At the LAK on r²SCAN geometries level, an In atom (bonded to 5 O; to 6 O without the defect; 2.60 Å from the defect) at interstitial H (charge -1; as H on metal; nearest metals Ga at 1.6 Å, In at 2.1 Å, In at 2.6 Å, In at 3.2 Å and In at 3.5 Å) in amorphous ternary oxide containing indium and gallium in a mole ratio of 2 to 1 (remark: such values missed their lab check, which had only other elements; a learned potential made the glass; usually not the lowest form at this charge; the sign means little, as η is near 1) shows an indium-115 quadrupolar coupling C_Q of -314 MHz. According to optB86b-vdW on r²SCAN geometries, interstitial vanadium diffusion in TiSi (Pnma, No. 62) (axes b < c < a) (remark: not checked against measurements) has a migration energy along [010] of 0.45 eV, a 3D migration barrier of 0.66 eV and a transition-state solution energy of V, highest saddle, vs. elemental bulk V of 4.80 eV. According to r²SCAN + one-dimensional multiphonon theory with HSE06 coupling, the Au_Ti defect in rutile TiO₂ (P4₂/mnm, No. 136) (net spin moment of 1 μB for the 0 charge state and 0 μB for the -1, metastable (not ground-state) structure at 0 and -1) (remark: one charge is never the lowest (negative U); depends on the cell's size; the host also self-traps holes; a lower state was found; from an extrapolated curve; other routes probably dominate; depends on where the coupling is taken; such values missed their lab check badly, and real capture can be far faster) has a hole capture cross-section σ_p at 300 K via direct multiphonon emission, defect charge q = -1 before capture of 2.2e-18 cm². According to r2SCAN, the V_O–B complex in RuO₂ (P4₂/mnm, No. 136) (4-fold O-coordinated B, including O vacancy formation, reference states α-rhombohedral B and the pure element for the removed O) (remark: not checked against measurements; run without spin, though r2SCAN would give the crystal moments) has an E_sol (no ZPE) of 1.79 eV. At the TASK level, Al on Si's site with added H near the interface of nitrided SiO2 on the polar faces of 4H-SiC (0.5 Å into the 4H-SiC from interface 1, the Si face, (0001), of 4H-SiC against nitrided SiO2) (remark: one site in one model; its depth differs with its charge; the same calculation in HSE06 missed its lab check) shows an E(0/-2) − E_V in terms of the 4H-SiC valence band edge of 1.80 eV. According to rev-vdW-DF2//r²SCAN+rVV10, the etch step (*N)2GeF2 + HCl(g) → (*N)GeClF2 + *NH (HCl breaking the Ge-N back bond; once the site has reacted with 1 HF; Ge in place of the reacting Si atom; the site also has a dative bond to *NH2) on β-Si₃N₄(0001) with 6.0 × 10¹⁴ NH₂/cm² and 6.0 × 10¹⁴ NH/cm² (1.50 nm² supercell) (remark: not checked against measurements; a proton is already shared or passed in the adsorbed state) has an E_ads of the reactant (negative if bound) of -1.12 eV. At the HSE06 on r²SCAN geometries level, an O atom (bonded to 3 Ga; 2.65 Å from the defect) at an O vacancy with one H 3.0 Å away (charge +1; as H on metal; the missing O was bonded to 2 In and 2 Ga; the metals nearest to the vacant site are In at 2.2 Å, Ga at 2.4 Å, Ga at 2.4 Å, In at 2.8 Å and Ga at 3.4 Å) in amorphous In-Ga oxide (In:Ga = 1:1) (remark: such values missed their lab check; a learned potential made the glass) shows a ¹⁷O QCC (C_Q) of 4.53 MHz. At the r2SCAN level, the Cu_Zr defect in monoclinic ZrO₂ (net charge -1 e) (remark: such values missed their lab check; the ground state's spin is unsure) shows an initial-state chemical shift of the oxygen 1s binding energy, referenced to the perfect lattice, for the atom with the higher value of 2 distinct kinds lying 3.0 Å from the centre of the defect of -0.07 eV, an oxygen 1s initial-state core-level shift (CLS) in binding energy with respect to the pristine crystal, for the one atom with the lower value among 2 inequivalent types 3.1 Å from the center of the defect of -0.84 eV and an initial-state chemical shift of the oxygen 1s binding energy, referenced to the perfect lattice, for the atom with the higher value of 2 distinct kinds lying 3.1 Å from the centre of the defect of -0.11 eV. According to ωB97M-V/SMD//B3LYP-D4, the intermediate in the aqueous oxidation of the Si-H bond of Si(OSiH3)(SiH3)2-H (a cluster model of silicon's native oxide) by H2O2 with NH3 (3 further explicit waters, etchant at 1 mol/L, its parts already together, multistep oxidation; at this point: adduct) has a WBI(Si–H_leaving) of 0.88, an IAO atomic charge at the Si centre of 0.72 e and an IAO charge on the leaving H of -0.18 e. At the HSE06 ΔSCF on r²SCAN+rVV10 geometries level, a C atom (bonded to 3 H and C; one of 6 alike) of intact adsorbed SiH2(NHtBu)2 on bare Si(100), with buckled dimers (p(2×2)) (coverage 0.42 per nm²) (remark: its lab check passed, but had no case like this; at best metastable, as a reacted form is lower) shows a C 1s BE (vs. E_vac of the adsorbate-free surface, one-point calibration to experiment) of 289.62 eV. According to HSE06 on r²SCAN geometries, an O atom (bonded to 4 In; 3.25 Å from the defect) at interstitial H (charge -1; as a hydroxyl; nearest metals Zn at 2.5 Å, Zn at 2.7 Å, In at 2.8 Å, In at 2.8 Å and In at 2.9 Å) in amorphous ternary oxide containing indium and zinc in a mole ratio of 5 to 1 (remark: such values missed their lab check; a learned potential made the glass; it may ionize in a larger cell; metals trap two of the electrons, and in HSE06 such forms are almost never as stable as charge +1) has a ¹⁷O QCC (C_Q) of 2.69 MHz. At the HSE06 level, interstitial O in non-crystalline In-Zn oxide of metal ratio In:Zn = 1:3 (mean over 4 sites with 4 Zn around the defect's anion, Fermi level at the conduction band minimum, against ½O2) (remark: a learned potential made the glass; not checked against measurements, and a related check on crystals missed) shows a formation energy in charge state -2 of -0.44 eV. According to r²SCAN with semicore states, an O atom (bonded to 1 Ga and 3 Zn at 1.84 to 2.14 Å) in amorphous ternary oxide containing gallium and zinc in a mole ratio of 1 to 2 (defect-free quenched configuration #4) (remark: such values missed their lab check; a learned potential made the glass) has a ¹⁷O QCC (C_Q) of -1.56 MHz. At the HSE06 level, the Ir_Sn defect in Zn₂SnO₄ (P4₁22, No. 91) shows a minimum Ir–O interatomic distance in charge state -1 of 2.05 Å and a Δr(Ir) from the lattice site, q = -1 of 0.06 Å. According to r²SCAN on HSE06 geometries, Sb on Hf's site in HfZrO4 (Pc) (polar orthorhombic phase, Hf and Zr in alternate (001) planes, charge 0, spin 1/2, about C1 symmetry) (remark: this charge is never the stable one) has a sum of Hf atomic spin populations of 0.02 electrons, a sum of O atomic spin populations of 0.61 electrons, a sum of Sb atomic spin populations of 0.33 electrons and a sum of Zr atomic spin populations of 0.04 electrons. At the RPBE on r²SCAN geometries level, an added K atom in a-Ta₃₆Si₁₄N₅₀ (relaxation started from the biggest holes in the network, averaged over sites) (remark: the same calculation in r2SCAN missed its lab check; a learned potential made the glass; the glass settled further at some sites; an estimate, as the glass settled further at some sites; single hops understate the barrier to diffusion) shows a solution energy at the transition state of the lowest-barrier hop (bulk K reference) of 3.81 eV. According to r2SCAN, the V_La–Hᵢ complex in rhombohedral LaAlO₃ (charge -2, C2 symmetry, atom: the defect's H, with 1 O as neighbours) has a maximum eigenvalue of the atom's 3×3 on-site Hessian block (all other atoms frozen) of 47.2 eV/Å², an on-site force constant along the intermediate principal axis (all other atoms fixed) of 3.20 eV/Å², an on-site IFC (softest axis, other atoms fixed) of 1.61 eV/Å² and a decrease in harmonic zero-point energy on replacing hydrogen with deuterium of 91 meV. At the r²SCAN on r²SCAN+rVV10 geometries level, an O atom (bonded to C; one of 2 alike) of intact adsorbed dicobalt hexacarbonyl tert-butylacetylene on clean Ru(0001) surface (areal coverage of 0.63 per square nanometer) (remark: partly dissociated, with a bond stretched by over 18%) shows a ground-state partial charge on O from Bader analysis of -1.14 e. At the CCSD(T)//ωB97X-D3(BJ) level, the gas-phase dissociative ionization e⁻ + Hf(NMe2)2 → Hf(NMe2) + NMe2⁺ (rearranged) + 2 e⁻ (remark: not checked against measurements) shows a thermodynamic threshold (T = 0 K) of 9.80 eV. At the harmonic transition-state theory on r²SCAN+rVV10//rev-vdW-DF2 level, Al(CH₃)₂Cl* → Al(CH₃)Cl* + CH₃* on CH₂CHCH₂-precovered (3.0 nm⁻²) Al/Rh-terminated RhAl(110) (1.01 nm² surface supercell) (remark: the same calculation in rev-vdW-DF2 missed its lab check on clean surfaces' barriers; the barrier may be too high, as the path starts above the reactants' lowest state; may be too fast, as any rise to the separated fragments isn't counted) shows a log10 of the forward rate constant in s⁻¹ at 200 °C of 1.0, a log10 of the forward rate constant in s⁻¹ at 300 °C of 2.9, a log10 of the forward rate constant in s⁻¹ at 400 °C of 4.3 and a log10(reaction probability per collision from the gas) at 300 °C, site blocking by the layer ignored of -1.0. According to B3LYP-D4/C-PCM, the second transition state in the aqueous cleavage of the Si-O bond of Si(OH)3-OC2H5 (a cluster model of deposited SiO2) by HF with H3O⁺ (3 further explicit waters, etchant at 1 mol/L, its parts already together, associative path; at this point: Si-O breaks) has a Si–O(leaving group) distance of 2.594 Å and a magnitude of the imaginary frequency ν‡ of 116 cm⁻¹. At the ωB97M-V/C-PCM//B3LYP-D4 level, Si–N bond cleavage by H₃PO₄ together with H₃O⁺ in the silicon nitride cluster model Si(NH₂)F₂-NHSiH₃ in aqueous solution (3 additional explicit water molecules, 1 M preassociated etchant, alternative associative pathway, not the lowest path found) (remark: this method missed its lab check; ωB97M-V's Si-N barriers are far below those from measured etch rates) shows an overall free-energy barrier ΔG‡ (25 °C, largest climb from the reactants or any earlier minimum) of 51.4 kJ mol⁻¹. According to HSE06, O-vacancy defect near the interface of an amorphous La₂O₃ film on amorphous HfO₂ (0.4 Å from interface 2 in a-La₂O₃, coordinated by 1 Hf and 3 La) (remark: one site in one model; the defect moves or rebonds away from this site) has a total spin magnetization in charge state +2 of 0.00 Bohr magnetons and a shortest La···La separation across the vacancy, charge state +2 of 3.66 Å. At the r²SCAN+rVV10 level, monoclinic (P21/c) Hf0.5Zr0.5O2 with N on 3.12% of the anion sites and compensating vacancies on 1.56% of the O sites (clamped to the polar phase's (001) plane at -2% biaxial strain, in its own lowest orientation, one quasi-random Hf16Zr16O61N2 cell) (remark: not checked against measurements) shows an energy relative to the polar orthorhombic Pca2_1 film of -37.1 meV per formula unit. At the HSE06 level, fluorine substituting for oxygen in amorphous indium gallium zinc oxide (In:Ga:Zn = 3:1:1) (averaged across sites) (remark: a learned potential made the glass; not checked against measurements; a lower hop is often missed; one hop doesn't show how mobile it is) shows a minimum single-hop activation energy for F migration, q = +1 of 1.49 eV. According to transition-state theory on ωB97M-V//r²SCAN+rVV10, the ligand transfer F* + Hacac → acac* + HF, which hands acac to the added Ga atom (originally bonded to 6 F) on GaF₃(011̄2) with an extra GaF₃ formula unit (surface unit cell of 2.01 nm²) (remark: r2SCAN+rVV10 missed its lab check on barriers; a bond has opened before the start, over an unknown barrier; a higher saddle may lie on the way; the barrier may be largely the molecule's release from another site) has a log10 of the unimolecular rate constant in s⁻¹ at 150 °C, adsorbed state to transition state of -4.3, a log10 of the unimolecular rate constant in s⁻¹ at 250 °C, adsorbed state to transition state of -1.1 and a log10 of the unimolecular rate constant in s⁻¹ at 350 °C, adsorbed state to transition state of 1.2. According to TASK on r²SCAN geometries, ZnTe (F-43m) with Na replacing 1.56% of the Zn atoms (2.8×10²⁰ cm⁻³) (periodically repeated neutral impurity, at the pure host's r2SCAN+rVV10 lattice constants, SOC not included) (remark: not checked against measurements) has a v_doped/v_undoped (band velocity at the Fermi surface, supercell folding corrected) of 0.89, an unfolded-band spectral weight at k_F of 87 %, a Na contribution to the band at the Fermi level of 0.1 % and a replaced-atom character of the undoped band at the Fermi surface of 0.3 %. According to r²SCAN on HSE06 geometries, the N_O–Zr_La complex in A-type La₂O₃ (charge +3, spin 1/2, on the O site with 4 La at a mean 2.39 Å, about C1 symmetry, nucleus: La with 6 O at 2.33 to 2.74 Å and 1 N at 2.57 Å, 2.57 Å from the atom with the most spin) has a spin density integrated over the atom's Voronoi cell of -0.004 electrons. At the PBE0-D3(BJ)/SMD//B3LYP-D4 level, hydrolytic Si–N scission mediated by aqueous H₃PO₄ in a Si(NH₂)₂F-NH₂ cluster representing silicon nitride (3 additional explicit water molecules, 1 M etchant, associative pathway, not the lowest path found) (remark: this method missed its lab check; ωB97M-V's Si-N barriers are far below those from measured etch rates) shows an overall free-energy barrier ΔG‡ (25 °C, largest climb from the reactants or any earlier minimum) of 56.9 kJ mol⁻¹. According to PBEsol, the band of the antisymmetric C-H stretch of CH3 bonded to three Mo (the lower in wavenumber of 2 such; one mode per cell) at the reacting site before the step Me* + H* → CH4 (earlier: CH4 dissociates at a bond to H) on clean Mo(110) surface (1.1 nm² supercell) has an average length of the bonds undergoing the stretching vibration of 1.136 Å. According to harmonic transition-state theory on r²SCAN+rVV10//rev-vdW-DF2, the I-transfer step from adsorbed PtI₂ to the Pt(111) surface, PtI₂* → PtI* + I* (remark: the same calculation in rev-vdW-DF2 missed its lab check on barriers) has a log10 of the forward rate constant in s⁻¹ at 200 °C of 9.7, a log10 of the forward rate constant in s⁻¹ at 300 °C of 10.1, a log10 of the forward rate constant in s⁻¹ at 400 °C of 10.5 and a log10 of the reverse rate constant in s⁻¹ at 300 °C, per site at unit coverages of 9.3. According to B3LYP-D4/C-PCM, the fourth transition state in the aqueous cleavage of the Si-N bond of Si(OH)3-NHSiH3 (a cluster model of silicon nitride) by F⁻ (4 further explicit waters, etchant at 1 mol/L, associative path; at this point: Si-N breaks) has a Si–N(leaving group) distance of 2.370 Å and a magnitude of the imaginary frequency ν‡ of 180 cm⁻¹.